Calculated properties

According to r2SCAN, molybdenum (Mo) in No. 229 (uniaxial tension along [111] superimposed on a constant hydrostatic pressure of 4 GPa, other stress components relaxed, stress and strain relative to the hydrostatic state) has a strain enthalpy (at 15% tensile strain) of 211.4 meV/atom, a strain enthalpy (at 17.5% tensile strain) of 272.2 meV/atom, a strain enthalpy (at 20% tensile strain) of 338.3 meV/atom, a strain enthalpy (at 22.5% tensile strain) of 408.1 meV/atom, a strain enthalpy (at 25% tensile strain) of 479.8 meV/atom and a strain enthalpy (at 27.5% tensile strain) of 549.1 meV/atom.